Simulation summary

Q: What does GGA-PBEsol give for trigonal RuSrTeO$_{6}$ (P312, #149)?
A: The max. atomic spin moment m$_{s}$ is 1.447 μB.

Task: estimate the GGA-PBEsol result for tetragonal Ni$_{2}$Co$_{3}$ (P4/mmm, #123) (+1.5% biaxial strain in the (110) plane).
Answer: lattice strain perpendicular to the (110) planes -1.788 %

Task: estimate the GGA-PBEsol result for orthorhombic MgLi$_{2}$Br$_{4}$ (Cmmm, #65) (remark: doubtful).
Answer: directionally averaged hole effective mass (harmonic mean) 0.875 m₀

Q: What does MS-B86bl give for rhombohedral AuNi (R$\bar{3}$m, #166)?
A: The volume is 14.3 A^3/atom.